First-principles data

r²SCAN predicts that Al on Hf's site in a stack of amorphous HfO2 between TiN(001) electrodes (5.2 Å from the electrode's outer plane at interface 1, in the amorphous HfO2, at a site bonded to 6 O, 8.6×10¹³ per cm²) (remark: one site in one model; not checked against measurements) has a formation energy at the Fermi level of the electrode, with fcc Al and hcp Hf as reservoirs of 0.45 eV.
RPBE gives Ru at the Σ7 twist grain boundary on the (111) plane of fcc Cu (1 solute atom per 1.16 nm²) (remark: only its sign in r2SCAN was checked against measurements) a change in Griffith work of interfacial separation per solute atom (Rice-Wang, negative if embrittling), solute at the energetically preferred site on either fracture surface of 0.07 eV.
r²SCAN+rVV10 predicts that a single Zn adatom at an A step (with a square microfacet) of Ir(111) (remark: this method missed its lab check on metal adatoms) has an atomic adsorption energy at the ascending step edge, relative to the free atom (negative if bound) of -3.264 eV.
LC-ωPBE-D3(BJ)/SMD//B3LYP-D4 gives aqueous-phase Si–N bond cleavage by H2O, assisted by H3PO4, at the SiF2-NH linkage of the ring SiF2NH(SiH2NH)3 (cluster model of silicon nitride) (3 additional explicit H₂O, etchant at 1 mol L⁻¹, associative reaction path) (remark: this method missed its lab check) a G(INT3, adduct) − G(separated reactants) at 25 °C of -2.1 kJ/mol, a fourth transition-state free energy with respect to infinitely separated reactants (hydrogen transfer, 25 °C) of 15.9 kJ/mol, a free energy of the adduct INT4 relative to the isolated reactants at 25 °C of -25.5 kJ/mol, a G(fifth intermediate, adduct) − G(separated reactants) at 25 °C of -47.5 kJ/mol, a ΔG(isolated reactants → adduct IM6) at 25 °C of 3.3 kJ/mol and a relative free energy of TS7 with respect to the isolated reactants (Si-O bond scission, at 25 °C) of 31.5 kJ/mol.
PBEsol ΔSCF on r²SCAN+rVV10 geometries gives a Zr atom (in C11H24N3Zr; bonded to 3 N and 5 C, and to O of the surface) of reacted ZrCp(NMe2)3 (turned into C11H24N3Zr (with H from the slab, on O)) on Si0.5Ge0.5(100) with all dimers as OH–Si–Ge–H, alternating in orientation along the row (adsorbed at an areal density of 0.82/nm²) (remark: its lab check passed, but had no case like this; one random arrangement of the alloy; its calibration, in a metal, may not carry over; other products may be lower; less sure, as electrons probably drifted into a level that the hole pulls down; less sure for a transition metal in a compound) a Zr 3d5/2 binding energy (referenced to the vacuum level of the adsorbate-free surface, calibrated to one measured line) of 184.83 eV.
harmonic transition-state theory on optB88-vdW//rev-vdW-DF2 predicts that SiBrN(CH3)2* decomposition to N(CH3)2* and SiBr* over the Si-terminated (210) facet of HfSi (lattice parameters ordered b < c < a) (remark: the same calculation in rev-vdW-DF2 missed its lab check on barriers) has a log10 of the forward rate constant in s⁻¹ at 200 °C of 5.2, a log10 of the forward rate constant in s⁻¹ at 300 °C of 6.7, a log10 of the forward rate constant in s⁻¹ at 400 °C of 7.7 and a 300 °C reverse rate constant per site at unit coverages, log10(k/s⁻¹) of 8.7.
PBEsol on HSE06 geometries gives an O vacancy (charge 0; 0.9 Å into the amorphous InGaZnO4 from the interface; nearest its centre are Ga at 1.5 Å, Ga at 1.8 Å and O at 2.2 Å) in a stack of a-HfO2-coated a-InGaZnO4 (remark: atoms' shifts narrowly missed their lab check; one small model of the interface) an initial-state O 1s BE with the defect minus that without it, for one atom 2.6 Å from the defect center of 0.05 eV, a defect-induced chemical shift of the oxygen 1s binding energy (initial state, one atom, lower-valued of 2 environments at 2.7 Å from the defect centre) of -0.28 eV, a defect-induced ΔEB(O 1s) (initial state, one atom 2.7 Å from the defect center, higher of 2 distinct values there) of 0.36 eV, an initial-state O 1s BE with the defect minus that without it, for one atom 2.8 Å from the defect center of 0.06 eV, an initial-state O 1s BE with the defect minus that without it, for one atom 2.9 Å from the defect center of -0.05 eV and an initial-state O 1s BE with the defect minus that without it, for one atom 3.0 Å from the defect center of 0.07 eV.
r²SCAN predicts that Cu at the Σ11 (113) symmetric tilt grain boundary about [1-10] in bcc Mo (1 solute atom per 0.99 nm²) (remark: this method missed its lab check) has a minimum segregation energy over all sites, relative to a substitutional site in bulk Mo (negative if bound) of -1.09 eV.
r²SCAN gives lanthanum replacing hafnium paired with the hydrogen interstitial (La_Hf–H_i) in m-hafnium dioxide (charge -2, C1 symmetry, local vibrational mode: the 2nd highest of 3) a fractional contribution of the defect's hydrogen atom to the kinetic energy of the mode of 0.96.
r²SCAN on HSE06 geometries gives calcium replacing aluminum paired with magnesium replacing aluminum (CaAl–MgAl) in alpha-aluminium oxide (#167) (charge -1, spin 1/2, about C1 symmetry, nucleus: O with 2 Al at 1.85 to 1.92 Å, 1 Mg at 1.99 Å and 1 Ca at 2.12 Å, with the most spin) a quadrupolar coupling constant χ of oxygen-17 of -7.63 MHz and a ∫(ρ↑ − ρ↓) dV over the atom's Voronoi cell of 0.468 electrons.
r²SCAN predicts that an In atom (bonded to 5 O; 2.93 Å from the defect) at interstitial H (charge +1; as a hydroxyl; nearest metals Zn at 2.4 Å, Zn at 2.5 Å, Zn at 2.5 Å, In at 2.6 Å and Zn at 2.6 Å) in a-In-Zn-O (cation ratio In:Zn = 1:2) (remark: not checked against measurements; a learned potential made the glass; without the cell's charged background, about 0.2 eV higher per unit of positive charge; with the core hole its sign may differ) has an initial-state ΔBE(In 1s) vs. the In mean in the defect-free film of 0.27 eV and a ΔEB(In 1s, initial state) with respect to the same site in the defect-free cell of 0.02 eV.
PBEsol at r²SCAN's lattice gives gallium on the arsenic site paired with nitrogen replacing arsenic (GaAs–NAs) in gallium monoarsenide (charge state 0, Cs symmetry) (remark: the ground state's spin is unsure; another spin is lower in r2SCAN) a N–Ga separation averaged over 4 neighbours of the defect's nitrogen atom (64-site supercell, single-k-point sampling) of 2.064 Å.